Simulation summary

formula & symmetry & system & theory & remark & result \\
\hline
Hg3Se2Cl2 & I213, no. 199 & fluorine atom occupying a selenium lattice site (F_Se), defect formation energy minimized over growth conditions & r²SCAN+rVV10 with HSE06 band edges & - & formation energy ΔEf with the Fermi level at the center of the bandgap 0.67 eV \\
Cu2GeTe3 & Imm2, no. 44 & (1 0 1) face, terminated by 2 Cu, with Ge beneath and, on the other side, terminated by 2 Te, with Te beneath & r²SCAN+rVV10 & - & mean E_surf 0.44 J/m^2; mean tensile surface stress τ (in-plane average) 0.3 N/m \\
Y3C4 & P4/mnc, no. 128 & - & r²SCAN & - & calculated bandgap energy 0.0 eV \\
ZrNi4Sn & F-43m, no. 216 & neutral tin vacancy (V_Sn), Sn-rich & r²SCAN & - & E_f (unrelaxed) 2.41 eV; Δμ_tot -2.5 μ_B \\
beta-Zn2P2O7 & C2/m & (110) surface, ending in 2 O over Zn, from the bulk band edges & r²SCAN & - & electron affinity χ 3.1 eV \\
VMo0.5P0.5O5 & P4/n, no. 85 & configurationally random alloy & r²SCAN+U+rVV10 & - & enthalpy of formation -2.2 eV per atom \\
HfGa2 & I41/amd, no. 141 & neutral hafnium vacancy (V_Hf), Hf-rich & r²SCAN & - & E_form 1.9 eV \\
wurtzite ZnO & - & silicon atom occupying a zinc lattice site paired with an oxygen vacancy (Si_Zn–V_O) & HSE & Si_Zn–v_O(+4) may not be converged & metastable (+3/+4) transition level above the valence band 1.59 eV; metastable (+3/+4) transition level below the conduction band 0.94 eV \\
MgGa2Se2S2 & R-3m & Se vacancy, in the growth that favours it most & r²SCAN+rVV10 with HSE06 band edges & further charges may be stable & formation energy ΔEf with the Fermi level at the center of the bandgap 2.29 eV \\
scheelite-type SrMoO4 & I41/a & Mo on Sr's site & HSE & - & (+1/+2) double donor level above the valence band 2.27 eV; (+1/+2) double donor level below the conduction band 2.98 eV; (-2/-1) double acceptor level above the valence band 4.92 eV; (-2/-1) double acceptor level below the conduction band 0.33 eV \\
BaTi2O5 & Pnma & neutral Ti vacancy, site 4c at 0.27 0.25 0.9, Ti-rich & r²SCAN & - & E_f (unrelaxed) 17.13 eV; Δμ_tot 2 μ_B \\
TlS2O6F2 & P-3, no. 147 & - & r²SCAN+rVV10 & - & monolayer ionization potential 7.01 eV; E_vac − E_CBM (monolayer) 6.46 eV; net magnetic moment of the monolayer 1 μB per formula unit; vertical distance between the top and bottom atoms of a layer 6.68 Å; monolayer strain on release from the crystal 0.2 %; center-to-center distance between adjacent layers in the bulk 7.16 Å \\
CaLaBiFeO6 & Pc, no. 7 & - & r²SCAN & - & Fe-projected spin moment magnitude from a calculation with spin-orbit coupling 3.73 μ_B; total spin moment M_spin with spin–orbit coupling (SOC) 4.06 μB per formula unit \\
baryte (BaSO4) & - & oxygen vacancy (V_O), Wyckoff position 8d at (0.08, 0.03, 0.81) & DD-RSH-CAM & further charges may be stable & (0/+2) transition level above the valence band 4.10 eV; (0/+2) transition level below the conduction band 6.56 eV \\
MgCdSn2As4 & I-4, no. 82 & tin vacancy (V_Sn), Wyck. 2d, x/a = 0, y/b = 0.5, z/c = 0.75 & r²SCAN+rVV10 with HSE06 band edges & - & (0/+2) transition level above the valence band 0.10 eV; (0/+2) transition level below the conduction band 0.74 eV \\
Co0.492Al0.508 & Fm-3m, no. 225 & configurationally random alloy & r²SCAN & The cell didn't keep the structure that is given, since it was strained by 26%, so its values are those of a distorted form & mean Co–Co bond distance in the given structure 2.68 Å; average length of the cobalt–aluminum bonds in this structure 2.62 Å; mean Al–Al bond distance in the given structure 2.79 Å \\